Simulation summary

Q: What does r2SCAN give for fcc Ir symmetric tilt Σ5 (210)/[001] GB with O solute (optimal segregation site, A = 0.83 nm² per solute atom)?
A: The shortest O-Ir distance from the solute is 2.02 Å, the net Bader charge of the O solute is -0.92 e and the volume of the Voronoi polyhedron around the O solute is 12.3 Å3.